DFT results

We ran DFT (r2SCAN) on Pb2CdSnTe4 (R3m) (-1.5% uniaxial deformation along [0001], cell otherwise fixed) and found that its ΔE vs. the undeformed cell is 1.611 meV/atom and its σ (uniaxial, tension positive) is -0.988 GPa.
When Co7Pt (Fm-3m) ((001)-plane biaxial strain: +1%) is calculated with PET-OMat-S (machine-learned potential), the ΔE vs. the undeformed cell is 1.655 meV/atom and the avg. in-plane stress (+ = tension) is 2.207 GPa.
We ran r2SCAN+D3(BJ) on CuBi (Pmma) ((001)-plane biaxial strain: +2%, cell clamped out of plane) and found that its ΔE vs. the undeformed cell is 8.461 meV/atom and its avg. in-plane stress (+ = tension) is 3.263 GPa.
We ran rev-vdW-DF2 on W3S2Se2Te2 (P3m1) ((0001)-plane biaxial strain: -3%) and found that its ΔE vs. the undeformed cell is 28.87 meV/atom and its avg. in-plane stress (+ = tension) is -7.381 GPa.
When Al8C2S7O (Cm) ((010)-plane biaxial strain: +1.5%) is calculated with DFT (r2SCAN), the ΔE vs. the undeformed cell is 2.940 meV/atom and the avg. in-plane stress (+ = tension) is 1.727 GPa.
We ran PET-MAD-S 1.6+D3(BJ) (machine-learned potential) on AgAlO2 (Pna21) (+1% biaxial strain in the (001) plane, other dimensions held) and found that its ΔE vs. the undeformed cell is 2.040 meV/atom and its avg. in-plane stress (+ = tension) is 2.541 GPa.
We ran EAM (force field) on MoAu4 (C2/m) ((010)-plane biaxial strain: -1%) and found that its ΔE vs. the undeformed cell is 0.944 meV/atom and its avg. in-plane stress (+ = tension) is -0.890 GPa.
When Bi2Se2Te (R3m) ((0001)-plane biaxial strain: +2%) is calculated with rev-vdW-DF2, the ΔE vs. the undeformed cell is 5.051 meV/atom and the avg. in-plane stress (+ = tension) is 1.372 GPa.